## In-Ga-Zn oxide (amorphous, 4:1:1 metal atomic ratio), O atom (neighbours Zn at 1.89 Å (which has 4 O), Zn at 1.96 Å (5 O), In at 1.98 Å (5 O); 2.5 Å from the defect) at an O vacancy with one H 3.7 Å away (charge -1; as H on metal; the missing O was bonded to 4 In; the metals nearest to the vacant site are Ga at 1.7 Å, In at 1.7 Å, In at 1.8 Å, In at 3.2 Å and Zn at 3.6 Å)
r2SCAN results
remark: not checked against measurements; a learned potential made the glass; it may ionize in a larger cell; metals trap two of the electrons, and in HSE06 such forms are almost never as stable as charge +1; without the cell's charged background, about 0.2 eV higher per unit of positive charge; with the core hole its sign may differ
initial-state contribution to the O 1s binding energy shift from the average over O atoms in the defect-free film: -0.67 eV
initial-state O 1s core-level binding energy shift relative to the same atom in the defect-free structure: -0.72 eV

## single Al adatom at an Bi-substituted A-type step of Al(111), with every second edge atom replaced by Bi
transition-state theory on RPBE with r2SCAN+rVV10's prefactor results
remark: the same calculation in r2SCAN+rVV10 missed its lab check on barriers; the adatom is metastable, as it's lower once it enters or rearranges the surface; the added element's arrangement is assumed; only a scale, as the barrier is under 3 kT
per-path rate constant for adatom hopping on the terrace at 25 °C: 3.2e+11 s⁻¹
per-path rate constant for adatom hopping on the terrace at 100 °C: 5.2e+11 s⁻¹
per-path rate constant for adatom hopping on the terrace at 250 °C: 9.2e+11 s⁻¹
per-path rate constant for adatom hopping on the terrace at 400 °C: 1.3e+12 s⁻¹

## H-decorated O vacancy near the interface of amorphous La2O3 on amorphous SiO2, within non-crystalline SiO2, 1.6 Å from interface no. 1
HSE06 results
remark: one site in one model; the passivant doesn't stay bonded at the defect; the defect moves or rebonds away from this site; its depth differs with its charge
integrated spin density in charge state +3: 0.00 μ_B
distance from the H atom to its nearest bonded neighbor, O, in the +3 charge state: 0.978 angstrom
intrinsic atomic orbital charge, H atom, q = +3: 0.36 e

## the reaction Si2Cl6* → SiCl2SiCl3* + Cl* on Si-terminated tetragonal MoSi2(112) precovered with 12.1 F per nm², 1.24 nm² cell
rev-vdW-DF2 results
remark: this method missed its lab check on clean surfaces' barriers; the surface itself rearranges; the layer rearranges into a higher form than its reference, and a lower one may exist; may include a further rebuilding of the surface; the clean surface's value is doubtful; it binds differently on the clean surface
TS energy shift, covered minus clean surface, gas-referenced: 4.36 eV

## solute Pd atom at the (111) pure twist boundary (Σ7 CSL) in fcc Cu, one impurity atom per 1.16 nm²
RPBE results
remark: only its sign in r2SCAN was checked against measurements
Rice-Wang ΔW_sep per solute, most favorable free-surface site on either side of the fracture (< 0 embrittling): -0.15 eV

## Ru(0001), with a full layer of H in fcc hollows, C atom (in C16H40N4Ta, which has no bond to the surface; bonded to N and 3 C) of reacted Ta(NtBu)(NEt2)3 (turned into C16H40N4Ta (with H from the slab, with no bond to the surface)), coverage 0.63 per nm²
PBEsol ΔSCF on r2SCAN+rVV10 geometries results
remark: its lab check passed, but had no case like this; other products may be lower; the hole is probably overscreened in this small cell; a charge-transfer final state, so the main line may lie higher
C 1s core-level binding energy relative to EF (calibrated against one experimental peak): 287.54 eV

## β-Si3N4 (0001) facet functionalized with NH2 at 6.0/nm² and NH at 6.0/nm², I atom (in I3Si; bonded to Si; one of 3 alike) of the adsorbed product of the step N-H* + SiI4 → N-SiI3* + HI, surface coverage 0.67 nm⁻²
r2SCAN+rVV10 results
remark: the product may have lower forms
r(I-Si): 2.48 angstrom
z coordinate relative to the highest non-hydrogen atom of the slab without adsorbate: 2.8 angstrom

## Al8SbAs7 (F-43m), point defect Sn_{Al}, ordered alloy, 16e site, 4 As neighbours at a mean 2.48 Å, pure elements as reservoirs
r2SCAN with HSE06 band edges results
remark: not checked against measurements
formation energy with the Fermi level at midgap: 1.19 eV
stable charge state q at midgap EF: 1 e

## rhodium monosilicide (RhSi) (Pnma), gold diffusion by exchange with a vacancy, Rh-site species + V_Rh pair, cell setting with b < a < c
PBEsol on r2SCAN geometries results
remark: not checked against measurements
solute–vacancy binding enthalpy at 0 K (positive when the pair is bound): 0.41 eV

## the second intermediate in the aqueous cleavage of the Si-O bond of Si(OSiH3)F2-OSiH3 (a cluster model of SiO2) by acid hydrolysis with H3O⁺, 1 further explicit water, etchant at 1 mol/L, associative path; at this point: adduct
ωB97M-V/SMD//B3LYP-D4 results
Wiberg bond order (WBO) of the silicon–oxygen bond to the leaving group: 0.41
intrinsic atomic orbital (IAO) charge on the Si center: 2.03 e
IAO-derived partial atomic charge on the O being displaced: -0.80 e

## gaseous Mn(CO)4, name: tetracarbonylmanganese
G0W0@ωB97X-D3(BJ)//ωB97X-D3(BJ) results
remark: not checked against measurements; a ground state's spin is unsure
binding energy of occupied level 1 counted down from the HOMO, degenerate levels counted once: 7.1 eV
binding energy of occupied level 2 counted down from the HOMO, degenerate levels counted once: 7.7 eV
binding energy of occupied level 3 counted down from the HOMO, degenerate levels counted once: 8.1 eV
binding energy of occupied level 4 counted down from the HOMO, degenerate levels counted once: 8.7 eV
binding energy of occupied level 5 counted down from the HOMO, degenerate levels counted once: 14.2 eV
binding energy of occupied level 6 counted down from the HOMO, degenerate levels counted once: 14.6 eV

## gaseous GeCl3(OCH2CF3), name: trichloro(2,2,2-trifluoroethoxy)germane
binary-encounter-Bethe (BEB) theory on G0W0 levels//ωB97X-D3(BJ) results
remark: not checked against measurements
total electron impact ionisation cross-section at 12 eV: 0.00399 Å²
total electron impact ionisation cross-section at 15 eV: 1.48 Å²
total electron impact ionisation cross-section at 20 eV: 5.51 Å²
total electron impact ionisation cross-section at 30 eV: 12.2 Å²
total electron impact ionisation cross-section at 50 eV: 18.6 Å²
total electron impact ionisation cross-section at 70 eV: 20.4 Å²

## Ga2O3 (C2/m), cleavage on the (010) plane, β-gallia-type structure, axes b < c < a, β = 104°
r2SCAN results
remark: this method missed its lab check; a lower structure may be missing; may depend on the slab's thickness; the clean faces are a reconstruction, which may need heat to form; leaves out plastic flow and lattice trapping
ideally brittle (Griffith) mode I toughness, minimised over crack front orientation: 0.85 MPa m^0.5
Griffith fracture toughness K_Ic (max. over crack front orientations): 0.94 MPa m^0.5

## reaction of GaH2(CH3) with H2 to form GaH3 and CH4 in the gas phase
ωB97M-V//ωB97X-D3(BJ) results
remark: this method missed its lab check on activation energies
enthalpy of activation at 298 K (singlet pathway, from separated reactants): 132.6 kJ mol⁻¹

## polar-oriented Al0.25Ga0.75N with SiO2 overlayers, Al atom (bonded to 4 N at 1.85 to 1.88 Å; 1.9 Å from the defect's centre; 1.5 Å into the Al0.25Ga0.75N from the interface at the N face (000-1) of Al0.25Ga0.75N) at an N dangling bond (backed by two Ga and one Al) (charge 0; spin moment 1 μB; 1.1 Å into the Al0.25Ga0.75N from the interface at the N face (000-1) of Al0.25Ga0.75N) in a stack
HSE06 ΔSCF results
remark: atoms' shifts narrowly missed their lab check; one small model of the interface; the mean of any spin-split line; the frozen core made Al's shifts 12% off in test molecules
Al 2p core-level shift (CLS) from the mean binding energy inside the Al0.25Ga0.75N in the absence of the defect: -0.14 eV

## Ir(111), with a quarter layer of O in fcc hollows (2×2), N atom (bonded to 2 C and Si; one of 2 alike) of intact adsorbed SiH2(NMe2)2, coverage 0.98 per nm²
PBEsol ΔSCF on r2SCAN+rVV10 geometries results
remark: not checked against measurements; at best metastable, as a reacted form is lower
core-level N 1s binding-energy shift (relative to N bonded to 2 C and Si in gaseous SiH2(NMe2)2, after adding the adsorbate-free surface's work function): 0.17 eV

## reaction Mo((CH3)3CN)2(N(CH3)2)2* → Mo(CH3C(CH2)(CH3)N)((CH3)3CN)(N(CH3)2)2* + H* on Mo(321) precovered with 1.8 (CH3)3CN per nm², supercell area of 1.67 nm²
RPBE//rev-vdW-DF2 results
remark: it may split as it lands; the reactant is unbound in this method, so this means little
activation energy from the adsorbed reactant: 2.07 eV

## amorphous Ga-Zn oxide (Ga:Zn = 1:2), O atom (neighbours Ga at 1.81 Å (which has 4 O), Ga at 1.83 Å (4 O), Zn at 2.01 Å (4 O)), defect-free, quenched sample 3
HSE06 ΔSCF on r2SCAN geometries results
remark: not checked against measurements; a learned potential made the glass
ΔBE(O 1s) relative to the O mean in the defect-free film: 0.07 eV

## TaN (P-62m), Al on N's site, rich limits set by the pure elements or spontaneous vacancies, ignoring other compounds
RPBE on r2SCAN geometries results
remark: not checked against measurements; may not be converged with the cell's size
Al impurity formation energy in the Ta-rich limit, referenced to bulk Al: 6.02 eV
Al impurity formation energy in the N-rich limit, referenced to bulk Al: 7.99 eV

## gaseous Te(NMe2)2, name: bis(dimethylamido)tellurium
G0W0@ωB97X-D3(BJ)//ωB97X-D3(BJ) results
remark: not checked against measurements
binding energy of occupied level 2 counted down from the HOMO, degenerate levels counted once: 8.2 eV
binding energy of occupied level 3 counted down from the HOMO, degenerate levels counted once: 9.3 eV
binding energy of occupied level 4 counted down from the HOMO, degenerate levels counted once: 10.9 eV
binding energy of occupied level 5 counted down from the HOMO, degenerate levels counted once: 12.5 eV
binding energy of occupied level 6 counted down from the HOMO, degenerate levels counted once: 13.1 eV
binding energy of occupied level 7 counted down from the HOMO, degenerate levels counted once: 13.7 eV

## silicon carbodiimide nitride (Si2CN4) (Aea2), point defect Mn_{i}
DD-RSH-CAM results
remark: a lower state may be missing; less sure for a partly filled d or f shell; this method missed its lab check
(−1/−2) CTL above the VBM: 5.94 eV
(−1/−2) CTL below the CBM: 1.51 eV

## gallium mononitride (GaN), V_{N}–P_{N} pair, spin-polarized, total moment 0 μB at charge state +3 and 1 μB at charge state +2
HISS results
remark: one charge is never the lowest (negative U); such values missed their lab check
vertical PL energy, conduction band electron captured by the defect at q = +3: 2.14 eV
vertical excitation energy from the defect level to the CBM, initial charge state +2: 4.02 eV
vertical optical transition energy for hole ionization at q = +3: 1.92 eV

## SiH2I2 adsorbed on the Ru/Si-terminated (110) facet of RuSi with CsCl-type structure at an O precoverage of 12.3 per nm², supercell area of 0.97 nm²
rev-vdW-DF2 results
remark: this method missed its lab check on clean surfaces; the surface itself rearranges; the layer rearranges into a lower form than its reference; it may split as it lands; the search may have missed a lower arrangement of the layer; may include a further rebuilding of the surface; it binds differently on the clean surface
ΔE_ads relative to the clean surface (positive = weaker adsorption): 1.29 eV

## F⁻-induced Si-N bond rupture with NH4⁺ present in the Si(CH3)(NH2)2-NHSiH3 cluster model of SiCN in aqueous media, microsolvated by 3 additional H2O, c(preassociated etchant) = 1 mol/L, associative path
PBE0-D3(BJ)/SMD//B3LYP-D4 results
remark: this method missed its lab check; in ωB97M-V/SMD it lies below a neighboring minimum, so is no barrier from that side
G(TS2, 2 H transfers) − G(separated reactants) at 25 °C: 45.2 kJ mol⁻¹